DFT results

formula  symmetry  case  functional  remark  result
MgAc2O4  I4/mmm  neutral Ac vacancy, 35-atom cell  r²SCAN  -  total magnetic moment per cell 3 μ_B; largest local spin magnetic moment μ_spin 0.316 μ_B
tetragonal ordered ZnTe0.75Se0.25  No. 107  -  r2SCAN+rVV10+SOC  -  mh* (harmonic average over directions) 0.290 m0; excess enthalpy over a mechanical mixture of P4/nmm ZnTe and P4/nmm ZnSe 5.997 meV per atom
Ta4SiSe8  F-43m  (001) surface, 10.3 Å film  HSE  -  calculated VBM–CBM gap 0.76 eV
tetragonal ordered Ta0.5Nb0.5C  No. 129  neutral Va_C center (next to 5 Nb and 1 Ta), calculated in a cell of 32 atoms  r2SCAN+SOC  -  electronic density of states near the Fermi level (within about 0.4 eV) 0.310 states/eV per atom
monoclinic CaO6Pb2Ru  No. 14  neutral Va_O center (site 1 of 3), calculated in a cell of 40 atoms  HSE  -  electronic density of states near the Fermi level (within about 0.4 eV) 0.119 states/eV per atom; electron spin polarization in an energy window around EF 92.41 %; total magnetic moment per cell 10 μ_B; largest local spin magnetic moment μ_spin 1.677 μ_B
monoclinic ordered AlP0.5As0.5  No. 5  neutral Va_Al center (next to 2 As and 2 P), calculated in a cell of 36 atoms  r²SCAN  doubtful: the cell, or its vacuum, may be too small for this result  mean radial displacement of the defect's first coordination shell (positive outward) 0.322 Å; maximum change in position of a host atom 0.720 Å
YPdZn  P-62m  (10-10) surface, 18.7 Å film  r2SCAN+D3(BJ)  -  surface energy γ 1.70 J/m2
monoclinic La2SiZn  No. 11  (010) slab, 4.1 Å thick film  r2SCAN+SOC  doubtful: it includes the strain energy of another functional's geometry  surface energy γ 0.93 J/m2
rhombohedral Cr2O6ScV  No. 146  -  PBEsol+DMFT  -  max. long-lived d moment (PM state) 2.893 μ_B; largest instantaneous d-shell magnetic moment 3.036 μ_B
rhombohedral Te2Ti  No. 166  freestanding sheet, number of layers: 1  r2SCAN+D3(BJ)  -  electronic density of states near the Fermi level (within about 0.2 eV) 0.416 states/eV per atom
Ti10Si7  P-31m  -  r2SCAN+D3(BJ)-ATM  -  electronic density of states near the Fermi level (within about 0.4 eV) 0.663 states/eV per atom
NbW2C3  P-6m2  S substituting for C (next to 6 W), 1 in 12  r²SCAN  -  electronic density of states near the Fermi level (within about 0.4 eV) 0.305 states/eV per atom